DFT results

Crystal & Space group & System & Theory & Remark & Result \\
\hline
demicheleite-(Cl) (bismuth thiochloride) & Pnma, no. 62 & (001) in-plane biaxial strain of +0.5% & SevenNet-0+D3(BJ) (machine-learned potential) & - & strain energy per atom 0.109 meV/atom; average in-plane normal stress (+ tensile, − compressive) 0.137 GPa \\
monoclinic PbSnSi & Cm, no. 8 & - & DFT-r2SCAN & - & electronic density of states near the Fermi level (within about 0.2 eV) 0.090 states/eV per atom \\
tetragonal PtCu₄Fe₅ & P4/mmm, no. 123 & - & PET-OMat-S (machine-learned potential) & - & E_form 0.09 eV/atom \\
hexagonal Zn₃S₂Se & P6₃mc, no. 186 & - & WC & - & E_form -0.73 eV/atom \\
tetragonal GaYMgO₄ & I4mm, no. 107 & - & DFT-PBE & - & electron effective mass 0.34 m_e \\
Zn5S4Se & R3m & - & DFT-PBE & - & E_form -0.78 eV/atom \\
tetragonal zinc silicon diphosphide (ZnSiP₂) & I4̄2d, no. 122 & in the ZnGeP₂ lattice & DFT-PBE & - & mean NN distance 2.342 Å; avg. NN distance at the Si site (4 neighbors) 2.312 Å \\
rhombohedral AlInMgO₄ & R3m, no. 160 & - & DFT-PBE & doubtful: it includes the strain energy of another functional's geometry & E_form -2.33 eV/atom \\
tetragonal Cu₈NiSb₃ & I4̄m2, no. 119 & uniaxial [001] strain of +1% & DFT-PBEsol & - & V/N 14.0 Å³ per atom \\
tetragonal MoSnInYS₈ & I4̄m2, no. 119 & - & DFT (LDA) & - & computed band gap E_g 0.00 eV \\
LaAgW2O8 & C2/m & - & DFT-PBEsol & - & shortest bond length from O to its first coordination sphere 1.780 Å; distance from O to its farthest first-shell neighbor 2.119 Å \\
monoclinic Al₄Ga₄N₇As & Pm, no. 6 & pressure: 3 GPa & DFT-PBE & - & distance from As to its farthest first-shell neighbor 2.310 Å; volume change -1.922 % \\